First-principles data

PBEsol gives ordered HgS0.5Se0.5 [No. 160] (R3m ordering, 12% unlike pairs) a mean atomic volume of 27.2 Å^3/atom.
PET-OMat-S (machine-learned potential) gives ordered Ta1.5Nb1.5W [No. 44] (under 4 GPa pressure) a mean atomic volume of 17.3 Å^3/atom.